First-principles data

When TaNbAgCl$_{12}$ [P1] is calculated with DFT-LDA, the mixing enthalpy with respect to P$\bar{1}$ Ta$_2$AgCl$_{12}$ and P$\bar{1}$ Nb$_2$AgCl$_{12}$ is 0.004 meV/atom.